Computed values

r²SCAN+rVV10 run on Li₂N₂Sn (space group P3̄m1, No. 164) finished: magnetic moment per atom = 0.00 μB per atom
r2SCAN run on Ba₂CoO₆Sb (space group P4mm, No. 99) finished: magnetic moment per atom = 0.00 μB per atom